compound & system & theory & remark & rigid-layer shear mode frequency [cm^-1] & wavenumber of the rigid-layer breathing mode [cm^-1] \\
\hline
an antiparallel bilayer of GaSe-type AlSe in AbbA CbbC stacking & sites lettered from the bottom, anions in capitals & optB86b-vdW & not checked against measurements & 15.0 & 29.0 \\